Computed values

| crystal | symmetry | case | theory | remark | result | measured |
|---|---|---|---|---|---|---|
| IrCo5 | Cm | (010) surface, 5.1 Å film | HSE06 | - | density of states within about 0.2 eV of the Fermi energy 0.220 states/eV per atom; spin polarization P close to the Fermi level 25.94 %; maximum spin magnetic moment on a single atom 2.230 Bohr magnetons | - |
| GeNi2SiTa2(010) slab | #26 | 14.1 Å thick film | r2SCAN | - | theoretical band gap E_g 0.00 eV | - |
| As2Au3K3 | #166 | neutral potassium vacancy defect (14-fold site), vs. pure elements, 32 atoms/cell | rMS-RPBEl | doubtful: it includes the strain energy of another functional's geometry | formation energy E_f 1.56 eV | - |
| Au3Bi3Sn(10-11) slab | #148 | 13.6 Å thick film | PBEsol | - | E_surf 0.37 J/m² | - |
| AlSi5Sr4Zn2 | #187 | gallium atom occupying a zinc lattice site, sublattice concentration 1/6 | OFR2 | doubtful: it includes the strain energy of another functional's geometry | substitution energy -0.35 eV | - |
| CaCl2I2Rb2 | #139 | - | GW (G₀W₀@r2SCAN) | - | theoretical largest energy gap near the Fermi level 6.594 eV; theoretical energy gap between occupied and unoccupied states 6.594 eV | - |
| C2MgO4 | #14 | neutral oxygen vacancy defect (2-fold site), vs. pure elements, 28 atoms/cell | MACE-MPA-0 (machine-learned potential) | - | formation energy E_f 4.87 eV | - |
| C4Ta3Zr | #166 | neutral oxygen at an interstitial site, vs. pure elements, 32 atoms/cell | MACE-MPA-0 (machine-learned potential) | - | formation energy E_f 1.50 eV | - |
| chalcopyrite CuGaTe2 | #122 | arsenic atom occupying a gallium lattice site, 25% As doping | HSE06 | - | theoretical largest energy gap near the Fermi level 0.835 eV; theoretical energy gap between occupied and unoccupied states 0.835 eV | undoped CuGaTe2 (chalcopyrite, I-42d): band gap = 1.24 eV (direct) |
| Ge3Si4Sn | #8 | - | PBEsol | - | E_form 0.04 eV per atom | - |
| PdAgSn2 | - | (11-20) film, about 10 Å thick, with Ga for the outermost Sn | PBEsol | - | vacuum work function 4.30 eV | - |
| MoTa6W(100) slab | #139 | 6.9 Å thick film | r2SCAN+SOC | - | theoretical band gap E_g 0.00 eV | - |
| CuPd4 | #69 | - | PBEsol+SOC | - | density of states within about 0.4 eV of the Fermi energy 1.397 states/eV per atom | - |
| Ir7La3Pd2 | #12 | silver atom occupying an iridium lattice site (6-fold site), sublattice concentration 1/21 | r2SCAN+D3(BJ)+SOC | - | density of states within about 0.4 eV of the Fermi energy 0.699 states/eV per atom | - |
| C2VW | #44 | - | r2SCAN | doubtful: the cells may be in different spin or electronic states, so their differences needn't come from the stated change | E_mix (ref. VC and WC, both P-6m2) 32.69 meV per atom | - |
| Pb4SnTe5(110) slab | #139 | 9.6 Å thick film | GAM | - | EA 3.57 eV | - |